At the PBEsol (partly with r2SCAN force constants) + T-matrix and Boltzmann transport level, Ca_Ga in rhombohedral IGZO (ZnInGaO4) in R3m (ordered model, charge -1, no free-carrier scattering, averaged over directions) (remark: the same calculation in r2SCAN missed its lab check on dopants that give free carriers; the defect's scattering is probably a little low; the real, disordered material conducts heat much less well) shows a lattice thermal conductivity κL (300 K, 1e17 defects/cm³) of 23.2 W/m·K, a lattice thermal conductivity at 300 K for a defect concentration of 1 × 10¹⁸ cm⁻³ of 23.2 W/m·K, a lattice thermal conductivity at 300 K for a defect concentration of 1 × 10¹⁹ cm⁻³ of 22.9 W/m·K, a lattice thermal conductivity (LTC) with 1 × 10^20 defects/cm^3 at T = 300 K of 20.8 W/m·K and a lattice thermal conductivity κL (300 K, 1e21 defects/cm³) of 14.4 W/m·K.

At the r2SCAN ΔSCF on r2SCAN+rVV10 geometries level, a surface O atom (bonded to Si, and to Sn of the adsorbate; 0.4 Å below the adsorbate-free surface's top heavy atom) beside the adsorbed product of the step O-Sn(NMe2)3* + O3 → O-Sn(NMe2)2(NMeCH2-OOOH)* (earlier: Sn(NMe2)4 binds at O-H and loses NMe2 as HNMe2) on low-cristobalite SiO2 (101) facet terminated by single silanols at 4.9/nm² (coverage 0.61 per nm²) (remark: its lab check passed, but had no case like this; the product may have lower forms) shows a BE(O 1s) relative to E_vac of the surface prior to adsorption (single-line experimental calibration) of 536.97 eV, an O 1s CLS relative to the substrate component of -1.01 eV, an initial-state O 1s chemical shift referenced to the substrate signal of -0.33 eV and a screening component of the substrate-referenced oxygen 1s binding-energy shift of -0.68 eV.